Computed values

## MgZrHg (space group #129)
LDA results
electronic DOS in a window of about ±0.2 eV centered on the Fermi energy: 0.575 states/eV per atom

## Pt5Zn (space group #123)
r2SCAN results
theoretical VBM–CBM gap: 0.0 eV

## cesium hexafluorotantalate (space group #148)
DD-RSH-CAM results
theoretical minimum direct energy gap: 13.60 eV

## MgCu2SiSSe3 (space group Cm)
HSE06 results
theoretical VBM–CBM gap: 2.2 eV

## Sr2NiTaO6 (space group Fm-3m), spins alternating (001) planes
r2SCAN results
total magnetic moment per atom: 0.0 μB/atom

## WAu4 (space group #139)
SevenNet-l3i5 (machine-learned potential) results
remark: doubtful: it relaxed to a cell whose proportions differ from the given one's by over 8%
formation enthalpy: 0.3 eV per atom

## BaSnZrTiO6 (space group #99), (001) biaxial strain, ε = -2.25%
r²SCANh results
theoretical minimum direct energy gap: 3.360 eV

## Fe3Co2Ni7 (space group #5), (001) biaxial strain, ε = +1%
HSE06 results
electronic DOS in a window of about ±0.4 eV centered on the Fermi energy: 0.205 states/eV per atom
spin polarisation in the vicinity of the Fermi level: 7.01 %
largest local magnetic moment (spin contribution): 3.382 μ_B

## Ba2Sr2Se3Te (space group I4/mmm), at 6 GPa
HSE06 results
volume strain εV: -11.48 %

## LaV2 (space group #191)
PBEsol+SOC results
remark: not the ground state; doubtful
electronic DOS in a window of about ±0.2 eV centered on the Fermi energy: 1.602 states/eV per atom

## Hf2Ni4ZnGa (space group #164), ε_[1-100] = +1.6%, uniaxial
HSE06 results
theoretical VBM–CBM gap: 0.0 eV

## thallium lead iodide (space group #63)
LAK results
formation enthalpy: -1.0 eV per atom